According to RPBE, a single chlorine atom on the (0001) face of hafnium (remark: the same calculation in r2SCAN+rVV10 missed its lab check on barriers; the program warned about an electronic state; the slab's magnetism may be an artefact) has a hopping diffusion barrier in the easiest direction of 0.192 eV.

At the RPBE level, a single Pt adatom on W(110) under 3% of biaxial compression (remark: not checked against measurements) shows a hopping diffusion barrier in the easiest direction of 0.589 eV.

According to r2SCAN+rVV10, a single iron atom on the (0001) face of zinc (remark: this method missed its lab check on barriers) has a hopping diffusion barrier in the easiest direction of 0.051 eV.

At the RPBE level, a single Ir adatom on Pt(111) under 1.5% of biaxial tension (remark: not checked against measurements; functionals disagree on its spin) shows a hopping diffusion barrier in the easiest direction of 0.493 eV.

According to HSE06//r2SCAN+rVV10, Au/1T-PtS₂ monolayer (single adatom) (remark: the same calculation in r2SCAN+rVV10 missed its lab check on barriers) has a hopping diffusion barrier in the easiest direction of 0.055 eV.

At the r2SCAN+rVV10 level, a single Cr adatom on monolayer WS2 (remark: this method missed its lab check on barriers) shows a hopping diffusion barrier in the easiest direction of 0.185 eV.

According to RPBE, an adsorbed Ag monomer on Rh(111) stretched biaxially by 1.5% (remark: not checked against measurements) has a hopping diffusion barrier in the easiest direction of 0.072 eV.

According to r2SCAN+rVV10, a single indium atom on the (0001) face of magnesium (remark: this method missed its lab check on barriers) has a hopping diffusion barrier in the easiest direction of 0.017 eV.

At the DFT (PBEsol) level, a single aluminum atom on the (100) face of palladium (remark: the same calculation in r2SCAN+rVV10 missed its lab check on barriers) shows a hopping diffusion barrier in the easiest direction of 1.220 eV and a barrier for exchange with a surface atom of 0.633 eV.

At the r2SCAN+rVV10 level, a single Cu adatom on the Al(111) surface alloy with 25 at.% Pd in the outermost layer (remark: not checked against measurements; the adatom is metastable, as it's lower once it enters or rearranges the surface; the adatom is partly embedded, or the surface buckles under it; probably depends on the cell's size; the added element's arrangement is assumed) shows a hopping diffusion barrier in the easiest direction of 0.485 eV.

At the HSE06//r2SCAN+rVV10 level, a single Ru adatom on 1L-MoTe₂ (remark: the same calculation in r2SCAN+rVV10 missed its lab check on barriers; the adatom is metastable, as it's lower once it enters or rearranges the surface; the program warned about an electronic state) shows a hopping diffusion barrier in the easiest direction of 0.799 eV.

At the RPBE level, a single manganese adatom on copper (110) subjected to 3% in-plane biaxial compression (remark: not checked against measurements) shows a hopping diffusion barrier in the easiest direction of 0.143 eV, a hopping diffusion barrier in the second easiest direction of 0.942 eV and a barrier for exchange with a surface atom of 0.101 eV.

At the RPBE level, a single chromium atom on the (110) face of niobium (remark: the same calculation in r2SCAN+rVV10 missed its lab check on barriers) shows a hopping diffusion barrier in the easiest direction of 0.219 eV.

According to HSE06//r2SCAN+rVV10, a single Bi adatom on bare GaAs(110) (remark: the same calculation in r2SCAN+rVV10 missed its lab check on barriers) has a hopping diffusion barrier in the easiest direction of 0.358 eV and a hopping diffusion barrier in the second easiest direction of 1.170 eV.

According to DFT (PBEsol), a single Mn adatom on monolayer h-BN under 1.5% of biaxial tension (remark: the same calculation in r2SCAN+rVV10 missed its lab check on barriers; a barrier under about 0.01 eV isn't resolved; a closer site of lower spin may have been missed) has a hopping diffusion barrier in the easiest direction of 0.005 eV.

According to RPBE, a single Au adatom on Ta(100) (remark: the same calculation in r2SCAN+rVV10 missed its lab check on barriers) has a hopping diffusion barrier in the easiest direction of 0.405 eV.

At the HSE06//r2SCAN+rVV10 level, an isolated Sb adatom on H-terminated 4H-SiC(0001) (one H per topmost Si) (remark: the same calculation in r2SCAN+rVV10 missed its lab check on barriers; it may desorb before it hops; it has partly or wholly broken a bond of the surface) shows a hopping diffusion barrier in the easiest direction of 1.674 eV.

At the HSE06//r2SCAN+rVV10 level, a single Sb adatom on bare AlN(10-10) (remark: the same calculation in r2SCAN+rVV10 missed its lab check on barriers) shows a hopping diffusion barrier in the easiest direction of 0.728 eV.

At the r2SCAN+rVV10 level, a single zinc atom on the (100) face of iron (remark: this method missed its lab check on barriers) shows a hopping diffusion barrier in the easiest direction of 0.561 eV and a barrier for exchange with a surface atom of 0.883 eV.

According to RPBE, a single tungsten adatom on gold (111) subjected to 3% in-plane biaxial compression (remark: not checked against measurements; the adatom is metastable, as it's lower once it enters or rearranges the surface) has a hopping diffusion barrier in the easiest direction of 0.131 eV and a barrier for exchange with a surface atom of 0.153 eV.

According to rev-vdW-DF2, a single Pd adatom on clean NiAl(110) (remark: the same calculation in r2SCAN+rVV10 missed its lab check on barriers) has a hopping diffusion barrier in the easiest direction of 0.341 eV.

At the r2SCAN+rVV10 in VASP level, an isolated Pb adatom on graphene (remark: this method missed its lab check on barriers) shows a hopping diffusion barrier in the easiest direction of 0.012 eV.

According to RPBE, a single W adatom on θ-TaN(0001) where NH fills every position of the next N (remark: the same calculation in r2SCAN+rVV10 missed its lab check on barriers; the adatom is metastable, as it's lower once it enters or rearranges the surface; it may sink or react before it hops; it has partly or wholly broken a bond of the surface; an idealized termination) has a hopping diffusion barrier in the easiest direction of 1.978 eV.

At the r2SCAN+rVV10 level, a single Au adatom on Mo(110) under 3% of biaxial tension (remark: not checked against measurements) shows a hopping diffusion barrier in the easiest direction of 0.228 eV.